PBE+D3(BJ) predicts that ordered W$_{0.25}$Mo$_{0.75}$S$_2$ [P-6m2, #187] has a lattice constant a of 3.149 Å and a unit-cell edge length c of 24.17 Å.